Crystal & System & Functional & Remark & ¹⁷O quadrupolar coupling constant C_Q [MHz] \\
\hline
low-density a-InGaZnO4 (ρ = 5.53 g/cm³) & O atom (bonded to 1 Ga and 2 Zn; 3.68 Å from the defect) at an O vacancy (charge 0; the missing O was bonded to 2 In and 1 Zn; nearest metals In at 1.6 Å, In at 1.9 Å, Zn at 3.4 Å, Zn at 3.4 Å and Zn at 3.5 Å) & HSE06 on r²SCAN geometries & such values missed their lab check; a learned potential made the glass & -4.88 \\